First-principles data

With optB86b-vdW, we obtain for Pt₂S₃Se₅Ti₂ in #6 (uniaxial [001] strain of +2.25%, laterally clamped) an electronic density of states near the Fermi level (within about 0.4 eV) of 0.302 states/eV per atom. With DFT (LDA), we obtain for YSn3Sb4 in Pm-3m an electronic density of states near the Fermi level (within about 0.4 eV) of 0.550 states/eV per atom. With vdW-DF2, we obtain for Ag₄Pb₂S₂SeTe₃ in #1 an electronic density of states near the Fermi level (within about 0.4 eV) of 0.792 states/eV per atom. Calculations on Hf₂N₆TaV₃ in #155 (constrained to the Hf₂TaNb₃N₆ lattice) with r2SCAN-L yield an electronic density of states near the Fermi level (within about 0.4 eV) of 0.502 states/eV per atom. With PBEsol+SOC, we obtain for Al₂Co₃Cu in #99 an electronic density of states near the Fermi level (within about 0.4 eV) of 0.850 states/eV per atom, a largest atomic spin magnetic moment of 1.352 μB and a maximum magnitude of the site-projected orbital moment of 0.049 μB. Calculations on CdGa₆W₃Zn₂ in #69 with r2SCAN+SOC yield an electronic density of states near the Fermi level (within about 0.4 eV) of 0.129 states/eV per atom. With rVV10, we obtain for TiSe3 in P21/m an electronic density of states near the Fermi level (within about 0.4 eV) of 0.231 states/eV per atom, a Hill-averaged shear modulus G_H of 16.83 GPa, an E_VRH of 43.47 GPa and an isotropic Poisson ratio (VRH) of 0.291. With hybrid DFT (HSE06), we obtain for CoNiS₂ in #115 (uniaxially strained by +0.5% along [100]) (remark: doubtful: the cells may be in different spin or electronic states, so their differences needn't come from the stated change) an electronic density of states near the Fermi level (within about 0.4 eV) of 0.131 states/eV per atom, a degree of spin polarisation around E_F of -91.60 % and a largest atomic spin magnetic moment of 2.402 μB. Calculations on LaRhSi₃ in #42 with HISS yield an electronic density of states near the Fermi level (within about 0.4 eV) of 0.251 states/eV per atom. Calculations on S₃Se₃VZr₂ in #1 with DFT (LDA) yield an electronic density of states near the Fermi level (within about 0.4 eV) of 0.479 states/eV per atom, a degree of spin polarisation around E_F of 62.71 % and a largest atomic spin magnetic moment of 1.005 μB. With AM05, we obtain for Ca₃NbO₉Sn₂ in #164 an electronic density of states near the Fermi level (within about 0.4 eV) of 0.284 states/eV per atom. With AM05, we obtain for Cu₂Pd₅Pt in #139 an electronic density of states near the Fermi level (within about 0.4 eV) of 1.331 states/eV per atom. Calculations on Co₂PdSc₃ in #123 with rVV10 yield an electronic density of states near the Fermi level (within about 0.4 eV) of 0.525 states/eV per atom, a degree of spin polarisation around E_F of 17.89 % and a largest atomic spin magnetic moment of 0.790 μB. Calculations on CrMoNi₈ in #83 with LAK yield an electronic density of states near the Fermi level (within about 0.4 eV) of 1.149 states/eV per atom. Calculations on AlPd₂Pt in #69 with r2SCAN+SOC yield an electronic density of states near the Fermi level (within about 0.4 eV) of 0.531 states/eV per atom. Calculations on COTi₂ in #164 with hybrid DFT (HSE06) yield an electronic density of states near the Fermi level (within about 0.4 eV) of 0.389 states/eV per atom. Calculations on ZrTi2Co6Sn3 in Immm with r2SCAN+rVV10 yield an electronic density of states near the Fermi level (within about 0.4 eV) of 0.256 states/eV per atom, a degree of spin polarisation around E_F of 63.11 % and a largest atomic spin magnetic moment of 1.258 μB. With hybrid DFT (HSE06), we obtain for AsLa₆P₃Se₂ in #5 ((100) in-plane biaxial strain of +2.4%, no out-of-plane cell relaxation) an electronic density of states near the Fermi level (within about 0.4 eV) of 0.289 states/eV per atom, an E_strain of 16.60 meV atom⁻¹ and an avg. in-plane stress (+ = tension) of 3.760 GPa. Calculations on CoPt₂Sc₃ in #123 with hybrid DFT (HSE06) yield an electronic density of states near the Fermi level (within about 0.4 eV) of 0.364 states/eV per atom, a degree of spin polarisation around E_F of 28.58 % and a largest atomic spin magnetic moment of 1.688 μB. With rVV10, we obtain for SSeTe₂Zr₂ in #156 an electronic density of states near the Fermi level (within about 0.4 eV) of 0.341 states/eV per atom, a Hill-averaged shear modulus G_H of 19.36 GPa, an E_VRH of 48.43 GPa, a C11 of 86.71 GPa, a C12 of 20.80 GPa and a C13 of 13.52 GPa. Calculations on CoGe₂ in #140 with vdW-DF3-opt2 yield an electronic density of states near the Fermi level (within about 0.4 eV) of 0.481 states/eV per atom. With rev-vdW-DF2, we obtain for BiK₂PbSb in #46 an electronic density of states near the Fermi level (within about 0.4 eV) of 0.606 states/eV per atom, a highest phonon frequency at q = 0 for the cell used in the calculation of 135.5 1/cm and an E_mix (ref. K₂PbSb₂ and K₂PbBi₂, both Ibam) of 1.093 meV atom⁻¹. With hybrid DFT (HSE06), we obtain for Zr8LiPdAg2 in I4/mmm (+3% shear strain between [100] and [001]) an electronic density of states near the Fermi level (within about 0.4 eV) of 0.480 states/eV per atom, an E_strain of 3.316 meV atom⁻¹ and a τ of 1.740 GPa. Calculations on C₄CaNi₄Sr₃ in #121 with v2-sregTM yield an electronic density of states near the Fermi level (within about 0.4 eV) of 0.449 states/eV per atom.